beryllium mercury zinc sulfide BeHgZn2S4 (space group R3m), copper atom occupying a zinc lattice site (CuZn) (site 2 of 2), 1 in 8
functional: DFT-HSE06
theoretical largest gap near E_F: 1.833 eV
theoretical HOMO-LUMO energy gap ΔE_HL: 0.000 eV

scandium carbide Sc2C (space group P-3m1), nitrogen atom occupying a carbon lattice site (NC), 1 in 9
functional: DFT-PBEsol
ΔE_sub: -2.72 eV